Calculated properties

Formula	Symmetry	Case	Theory	Remark	Result
Al4CuRu4Nb	No. 38	neutral Al-site vacancy (next to 2 Cu and 6 Ru), supercell size: 40 atoms	r²SCAN	-	average DOS within approximately ±0.4 eV of the Fermi level 0.305 states/eV per atom
TaTi2(10-11) surface	No. 191	11.3 Å thin film	rev-vdW-DF2	doubtful: the cells may differ in a second way, such as a distortion that only some of them made, so their differences needn't come from the stated change	average DOS within approximately ±0.2 eV of the Fermi level 1.943 states/eV per atom